Task: estimate the r²SCAN+rVV10 result for the Ni3Ga2Al (110) surface (P4/mmm, no. 123) (6.1 Å film).
Answer: work function 4.85 eV

Task: estimate the DFT-LDA result for the (11-20) surface of Ti2Ni3Cu (P-3m1) (8.3 Å film).
Answer: work function 4.38 eV

Task: estimate the r²SCAN result for the PtNi2Sn4 (10-11) surface (R-3m, no. 166) (10.7 Å film).
Answer: work function 4.52 eV

Q: What does SOGGA give for a (010) slab of SrAu2AgGe (about 9 Å thick ({100} on the underlying tetragonal axes), with Pb for the outermost Ge)?
A: The work function is 3.48 eV.